At the r2SCAN level, Au8Zn3 (C2/m, monoclinic) shows an interband ε2 (3 eV) of 7.4 and an interband ε2 (5 eV) of 4.5.
According to r2SCAN, Sr4Pt9Al24 (P-1, triclinic) has a volume of 17.8 Å³ per atom.